Calculated properties

DFT (r2SCAN) predicts that Ba1 Ge2 Mn2(103) surface in I4/mmm has a work function of 3.38 eV.

DFT (r2SCAN) gives Bi1 Cu3 S4(210) surface in Pmn2$_{1}$ a work function of 5.16 eV.

DFT (r2SCAN) gives Dy1 Ga4 V2(312) surface in I4/mmm a work function of 4.27 eV.

DFT (r2SCAN) predicts that Co1 Fe3(110) surface in P4/mmm has a work function of 4.91 eV.

DFT (r2SCAN) gives the (012) surface of Ta2BeSi in P21/m a work function of 4.61 eV.

DFT (r2SCAN) gives the (11-1) surface of Y5Au2 in C2/c a work function of 3.01 eV.

r2SCAN+rVV10 gives P1 Ru1 S1(110) surface in P2$_{1}$3 a work function of 5.09 eV.

DFT (r2SCAN) gives beta-CoAl(110) surface a work function of 4.99 eV.

DFT (r2SCAN) predicts that the (102) surface of LaAu in Pnma has a work function of 2.91 eV.

DFT (r2SCAN) gives Mg1 N6 Zr5(131) surface in C2/m a work function of 2.09 eV.

DFT (r2SCAN) predicts that the (201) surface of L10 CoNi in P4/mmm has a work function of 4.65 eV.

DFT (r2SCAN) predicts that CsCl-type RuAl(110) surface has a work function of 4.77 eV.

DFT (r2SCAN) gives the (301) surface of Fe2Be in I4/mcm a work function of 4.12 eV.

DFT (r2SCAN) gives Pd1 Pt3(101) surface in I4/mmm a work function of 5.17 eV.

DFT (r2SCAN) gives Ga1 Mg3 N1(310) surface in Pm$\bar{3}$m a work function of 3.57 eV.

DFT (r2SCAN) predicts that the (10-1) surface of Mn3Pd7 in C2/m has a work function of 4.42 eV.